Computed values

Crystal & Symmetry & Method & Remark & net magnetic moment μ [μ_B/atom] \\
\hline
Bi$_{3}$Se$_{4}$ & R-3m & optB86b-vdW & - & 0.00 \\
Y$_{2}$In$_{2}$Se$_{5}$ & P-3m1 & r²SCAN+rVV10 & - & 0.00 \\
LaZrPt & P4/nmm & r²SCAN+D4 & - & 0.00 \\
Sr$_{3}$Ag$_{2}$O$_{5}$ & I-4m2 & HSE & - & 0.00 \\
K$_{2}$Zn$_{3}$SiAs$_{4}$ & Ibam & r²SCAN & - & 0.00 \\
GaO & Imm2 & r²SCANh & - & 0.00 \\
GaMoO$_{2}$ & P2/c & r²SCAN & - & 0.00 \\
OsSbTe & P21/c & r²SCAN & - & 0.00 \\
Ca$_{2}$Ni(OH)$_{6}$ & P2$_{1}$/c & r²SCAN+U & - & 0.00 \\
Ga$_{3}$AlP$_{4}$ & P-43m & r²SCAN+rVV10 & - & 0.00 \\
GdRuSn & P-62m & r²SCAN & - & 2.37 \\
HfSBr & R3m & LDA & - & 0.00 \\
BaCuScS$_{3}$ & Cmcm & HSE & - & 0.00 \\
Ti3GaN & Cmcm & r²SCAN & - & 0.00 \\
GeVO$_{4}$ & I4$_{1}$/amd & r²SCAN & the magnetic order is undecided & 0.17 \\
K2NiF4-type Sr$_{2}$FeO$_{4}$ & - & r²SCAN & the magnetic order is undecided & 0.54 \\